trigonal In3P2Sb [#156] by DFT (r2SCAN) -> E_form -0.27 eV per atom
MgZn2-type Re2Zr by PET-MAD-S 1.6 (machine-learned potential) -> E_form -0.41 eV per atom
monoclinic AlInN3Sc [#15], C2-ordered, unlike-pair fraction 71% by DFT (PBEsol) -> E_form -0.98 eV per atom
Ti4AlC2Bi [P-6m2] by DFT (PBEsol) -> E_form -0.66 eV per atom